When intact adsorbed GaCl3 on hydroxylated α-quartz SiO2(0001) (9.7 geminal OH/nm²) (coverage = 0.70/nm2) is calculated with r2SCAN on r2SCAN+rVV10 geometries, the adsorption-induced vacuum level shift ΔE_vac (relative to the surface without adsorbate) is 0.54 eV.
We ran PBEsol ΔSCF on r2SCAN geometries on an interstitial Li atom paired with a Sn atom occupying a Hf lattice site in baddeleyite-type HfO2 (charge -1, atom: Sn with 7 O at 2.07 to 2.66 Å and 1 Li at 2.65 Å, part of the defect) (remark: such values missed their lab check, which had only other elements) and found that its Sn 3d core-level shift with respect to Sn_Hf in the 0 charge state is -1.95 eV.